[WC] S1 Se1 Zr1, 2D form, +0.8% in-plane biaxial strain (remark: doubtful): conduction band minimum below the vacuum level = 5.15 eV
[r²SCAN] ZrGe3O8 (Immm): average volume per atom = 10.3 Å³/atom
[PBE+D3(BJ)] Se4 Sn1 W1 (P6̄m2, no. 187): cell length a = 3.499 Å, cell length c = 12.63 Å, crystallographic density D_x = 7.665 g/cm³, average distance from each atom to its closest neighbor = 2.643 Å
[GGA-PBE] HfNi2Si2 (I4/mmm): cell length a = 3.752 Å, cell length c = 9.689 Å, crystallographic density D_x = 8.570 g/cm³, average distance from each atom to its closest neighbor = 2.391 Å
[GGA-PBEsol] AuInCr4Te8 (F-43m): total magnetic moment per atom = 0.84 μ_B/atom
[PW91] C1 Ge3 Si2 (I4̄m2, no. 119) (remark: doubtful): DOS within ~0.2 eV of E_F = 0.051 states/eV per atom
[r²SCAN] Ag6 Au1 In4 Ni1 (Cm, no. 8), (010) in-plane biaxial strain of +2%, no out-of-plane cell relaxation: average distance from each atom to its closest neighbor = 2.841 Å, minimum first-shell coordination distance d_min of In = 2.763 Å, distance from In to its farthest first-shell neighbor = 3.382 Å
[GGA-PBE] Al1 Co4 Fe2 In1 (R3̄m, no. 166), +1.2% isotropic strain within the (0001) plane: total magnetic moment per atom = 1.26 μ_B/atom